Within GGA-PBEsol, GaPdMg (010) (Pnma, No. 62) (8.3 Å film) (remark: doubtful) is found to have a near-Fermi-level density of states (DOS, window half-width ≈ 0.2 eV) of 0.332 states/eV per atom.
Within HISS, YRh2GaSi (P4/nmm) is found to have a near-Fermi-level density of states (DOS, window half-width ≈ 0.2 eV) of 0.436 states/eV per atom.
Ga₄CoCa (001) (Pmma, No. 51) (6.8 Å film) was studied in GGA-PBEsol, where its near-Fermi-level density of states (DOS, window half-width ≈ 0.2 eV) equals 0.860 states/eV per atom.
Within SOGGA, Zr₃Hf₂ScN₆ (010) (C2/m, No. 12) (9.6 Å film) is found to have a near-Fermi-level density of states (DOS, window half-width ≈ 0.2 eV) of 0.403 states/eV per atom.
CuAu (110) (Pm3̄m, No. 221) (4.3 Å film) was studied in HSE (remark: doubtful), where its near-Fermi-level density of states (DOS, window half-width ≈ 0.2 eV) equals 0.220 states/eV per atom.
Within r²SCAN, ZnAg₄Au₅ (101) (P4/mmm, No. 123) (11.4 Å film) (remark: doubtful) is found to have a near-Fermi-level density of states (DOS, window half-width ≈ 0.2 eV) of 0.309 states/eV per atom.
SnFe₂U₂ (100) (P4/mbm, No. 127) (3.6 Å film) was studied in GGA-PBEsol (remark: doubtful), where its near-Fermi-level density of states (DOS, window half-width ≈ 0.2 eV) equals 2.224 states/eV per atom, its spin polarization near E_F equals 62.53 % and its largest atomic spin magnetic moment equals 1.492 μ_B.
A (100)-oriented film of WV₂Si₂ (about 10 Å thick (on the ordered crystal's own axes), with Mo for the outermost V) was studied in GGA-PBEsol, where its near-Fermi-level density of states (DOS, window half-width ≈ 0.2 eV) equals 0.682 states/eV per atom.
Y2SnC (R-3m) was studied in r2SCAN+D3(BJ), where its near-Fermi-level density of states (DOS, window half-width ≈ 0.2 eV) equals 0.272 states/eV per atom and its average electron speed at the Fermi level equals 6.713 10⁵ m/s.
The (110) surface of MgTi2Nb (P4/mmm) (11.7 Å film) was studied in HSE, where its near-Fermi-level density of states (DOS, window half-width ≈ 0.2 eV) equals 0.916 states/eV per atom.
Within r2SCAN+D3(BJ)-ATM, AgPd₂Ti₂ (P4/mbm, No. 127) is found to have a near-Fermi-level density of states (DOS, window half-width ≈ 0.2 eV) of 0.809 states/eV per atom.
The (10-10) surface of SrPd2Ga (P63/mmc) (3.8 Å film) was studied in HSEsol, where its near-Fermi-level density of states (DOS, window half-width ≈ 0.2 eV) equals 0.472 states/eV per atom.